Calculated properties

| compound | space group | experiment | method | electronic contribution to the dielectric constant from r2SCAN |
|---|---|---|---|---|
| MgTl2Cl4 | I4/mmm | - | r2SCAN | 3.59 |
| KAg2PS4 | I-42m | - | r2SCAN | 5.36 |
| Sc2Ba3H2O5 | I4/mmm | - | r2SCAN | 4.13 |
| Au3TaTe4 | P-43m | - | r2SCAN | 9.66 |
| K2GeCl4F2 | C2/m | - | r2SCAN | 2.47 |
| Zn3Na2As2Te | P63mc | - | r2SCAN | 8.78 |
| CdLi2GeO4 | I-42m | - | r2SCAN | 3.39 |
| PtNa2H6 | Fm-3m | - | r2SCAN | 3.13 |
| TlRbCl2 | Fm-3m | - | r2SCAN | 3.62 |
| Ag2SiP2 | I-42d | - | r2SCAN | 12.49 |
| PaNaKr2Cl6 | P-3m1 | - | r2SCAN | 2.54 |
| KSbSe2 | Cc | - | r2SCAN | 5.37 |
| valentinite (antimony(III) oxide) | - | - | r2SCAN | 4.78 |
| TiThO4 | I41/amd | - | r2SCAN | 4.20 |
| Ca2LiSiN3 | C2/c | - | r2SCAN | 4.77 |
| double perovskite tricalcium tungstate | - | - | r2SCAN | 4.04 |
| AgZn2InSe4 | I-42m | - | r2SCAN | 7.30 |
| ScSI | Pmmn | - | r2SCAN | 5.76 |
| Nb2LiNaO6 | R3 | - | r2SCAN | 4.82 |
| scheelite-type sodium lanthanum tungstate | I-4 | - | r2SCAN | 3.65 |
| KCaI3 | Cmcm | - | r2SCAN | 3.42 |
| ZnCdSi2As4 | I-4 | - | r2SCAN | 11.24 |
| AlInSe3 | Cmc21 | - | r2SCAN | 6.73 |
| hafnium diselenide (HfSe2) | R-3m | HfSe2 (CdI2 type, P-3m1): electronic permittivity = 8.05 (in the basal plane, 298 K, infrared reflectance) | r2SCAN | 8.78 |
| SnTiCa2O6 | R3 | - | r2SCAN | 4.50 |
| molybdenum(VI) oxide (MoO3) | I4mm | MoO3 (Pnma): electronic permittivity = 5 (300 K, average over directions) | r2SCAN | 5.68 |
| Ca5Na2I12 | C2/m | - | r2SCAN | 3.30 |
| SnGeF4 | C2221 | - | r2SCAN | 3.19 |
| CeBa2Rb2O5 | C2 | - | r2SCAN | 3.74 |
| CsHg2Cl5 | I4/mcm | - | r2SCAN | 3.01 |
| AcNaPo2 | R-3m | - | r2SCAN | 6.77 |
| tetragonal CsAuCl3 perovskite | I4/mmm | - | r2SCAN | 9.63 |